| Formula | Case | Functional | Remark | Result |
|---|---|---|---|---|
| a-In–Ga–Zn–O with cation ratio In:Ga:Zn = 5:1:6 | metal with a share of the trapped electrons at interstitial H (charge -1; with two electrons trapped on metals) | LAK on r²SCAN geometries | such values missed their lab check, which had only other elements; a learned potential made the glass; most sites may ionize in a larger cell; some sites aren't minima in HSE06; most sites include a lasting rearrangement of the glass; most sites are probably less stable than at charge +1 | ¹¹⁵In NMR quadrupolar coupling magnitude abs(C_Q), averaged over the 6 sites with 5 In–O bonds each 285 MHz |
| amorphous In₂O₃ (a-In₂O₃) | nearest metal to an H on metal at interstitial H (charge -1) | LAK on r²SCAN geometries | such values missed their lab check, which had only other elements; a learned potential made the glass; some sites aren't minima in HSE06; some sites include a lasting rearrangement of the glass; most sites probably have a lower form | ¹¹⁵In C_Q magnitude (mean of 28 In sites) 219 MHz; smallest ¹¹⁵In NMR quadrupolar coupling magnitude C_Q among 28 sites where the atom in question is indium 78 MHz; max abs(C_Q) for ¹¹⁵In over 28 sites where that atom is In 473 MHz; 1σ spread in the magnitude of C_Q(¹¹⁵In) across 28 In sites 85 MHz; site-averaged ¹¹⁵In quadrupolar coupling magnitude abs(C_Q) over 8 sites bonded to 4 O and 1 H 206 MHz; site-averaged ¹¹⁵In quadrupolar coupling magnitude abs(C_Q) over 16 sites bonded to 5 O and 1 H 232 MHz |
| a-InGaO (In:Ga = 2:1) | metal atom (of those within 4 Å) whose 1s level changes most at interstitial H (charge +1) | HSE06 on r²SCAN geometries | such values missed their lab check, which had only other elements; a learned potential made the glass; some sites include a lasting rearrangement of the glass | ¹¹⁵In C_Q magnitude (mean of 19 In sites) 227 MHz; smallest ¹¹⁵In NMR quadrupolar coupling magnitude C_Q among 19 sites where the atom in question is indium 56 MHz; max abs(C_Q) for ¹¹⁵In over 19 sites where that atom is In 380 MHz; 1σ spread in the magnitude of C_Q(¹¹⁵In) across 19 In sites 90 MHz; ¹¹⁵In NMR quadrupolar coupling magnitude abs(C_Q), averaged over the 5 sites with 5 In–O bonds each 281 MHz; ¹¹⁵In NMR quadrupolar coupling magnitude abs(C_Q), averaged over the 14 sites with 6 In–O bonds each 208 MHz |
| a-In–Ga–Zn–O with cation ratio In:Ga:Zn = 2:3:1 | metal atom (of those within 4 Å) whose 1s level changes most at an O vacancy (charge +2) | LAK on r²SCAN geometries | such values missed their lab check, which had only other elements; a learned potential made the glass; some sites include a lasting rearrangement of the glass | ¹¹⁵In C_Q magnitude (mean of 14 In sites) 282 MHz; smallest ¹¹⁵In NMR quadrupolar coupling magnitude C_Q among 14 sites where the atom in question is indium 178 MHz; max abs(C_Q) for ¹¹⁵In over 14 sites where that atom is In 654 MHz; 1σ spread in the magnitude of C_Q(¹¹⁵In) across 14 In sites 117 MHz; ¹¹⁵In NMR quadrupolar coupling magnitude abs(C_Q), averaged over the 4 sites with 4 In–O bonds each 358 MHz; ¹¹⁵In NMR quadrupolar coupling magnitude abs(C_Q), averaged over the 9 sites with 5 In–O bonds each 245 MHz |
| a-In–Ga–Zn–O with cation ratio In:Ga:Zn = 2:1:3 | nearest metal to an H on metal at interstitial H (charge -1) | LAK on r²SCAN geometries | such values missed their lab check, which had only other elements; a learned potential made the glass; some sites include a lasting rearrangement of the glass; most sites probably have a lower form | ¹¹⁵In C_Q magnitude (mean of 6 In sites) 331 MHz; smallest ¹¹⁵In NMR quadrupolar coupling magnitude C_Q among 6 sites where the atom in question is indium 118 MHz; max abs(C_Q) for ¹¹⁵In over 6 sites where that atom is In 466 MHz; 1σ spread in the magnitude of C_Q(¹¹⁵In) across 6 In sites 117 MHz; site-averaged ¹¹⁵In quadrupolar coupling magnitude abs(C_Q) over 3 sites bonded to 4 O and 1 H 355 MHz; site-averaged ¹¹⁵In quadrupolar coupling magnitude abs(C_Q) over 3 sites bonded to 5 O and 1 H 307 MHz |
| a-InZnO (In:Zn = 1:1) | nearest metal to an H on metal at interstitial H (charge -1) | LAK on r²SCAN geometries | such values missed their lab check, which had only other elements; a learned potential made the glass; some sites aren't minima in HSE06; some sites include a lasting rearrangement of the glass; most sites probably have a lower form | ¹¹⁵In C_Q magnitude (mean of 11 In sites) 251 MHz; smallest ¹¹⁵In NMR quadrupolar coupling magnitude C_Q among 11 sites where the atom in question is indium 147 MHz; max abs(C_Q) for ¹¹⁵In over 11 sites where that atom is In 413 MHz; 1σ spread in the magnitude of C_Q(¹¹⁵In) across 11 In sites 85 MHz; site-averaged ¹¹⁵In quadrupolar coupling magnitude abs(C_Q) over 5 sites bonded to 4 O and 1 H 243 MHz; site-averaged ¹¹⁵In quadrupolar coupling magnitude abs(C_Q) over 5 sites bonded to 5 O and 1 H 279 MHz |
| a-InZnO (In:Zn = 5:1) | nearest metal to an H on metal at interstitial H (charge -1) | LAK on r²SCAN geometries | such values missed their lab check, which had only other elements; a learned potential made the glass; some sites aren't minima in HSE06; some sites include a lasting rearrangement of the glass; most sites probably have a lower form | ¹¹⁵In C_Q magnitude (mean of 25 In sites) 233 MHz; smallest ¹¹⁵In NMR quadrupolar coupling magnitude C_Q among 25 sites where the atom in question is indium 78 MHz; max abs(C_Q) for ¹¹⁵In over 25 sites where that atom is In 470 MHz; 1σ spread in the magnitude of C_Q(¹¹⁵In) across 25 In sites 90 MHz; site-averaged ¹¹⁵In quadrupolar coupling magnitude abs(C_Q) over 6 sites bonded to 4 O and 1 H 220 MHz; site-averaged ¹¹⁵In quadrupolar coupling magnitude abs(C_Q) over 18 sites bonded to 5 O and 1 H 224 MHz |
| a-In–Ga–Zn–O with cation ratio In:Ga:Zn = 3:1:1 | metal atom (of those within 4 Å) whose 1s level changes most at interstitial H (charge +1) | r²SCAN | such values missed their lab check, which had only other elements; a learned potential made the glass; some sites aren't minima in HSE06; some sites include a lasting rearrangement of the glass | ¹¹⁵In C_Q magnitude (mean of 22 In sites) 226 MHz; smallest ¹¹⁵In NMR quadrupolar coupling magnitude C_Q among 22 sites where the atom in question is indium 146 MHz; max abs(C_Q) for ¹¹⁵In over 22 sites where that atom is In 383 MHz; 1σ spread in the magnitude of C_Q(¹¹⁵In) across 22 In sites 64 MHz; ¹¹⁵In NMR quadrupolar coupling magnitude abs(C_Q), averaged over the 8 sites with 5 In–O bonds each 244 MHz; ¹¹⁵In NMR quadrupolar coupling magnitude abs(C_Q), averaged over the 13 sites with 6 In–O bonds each 209 MHz |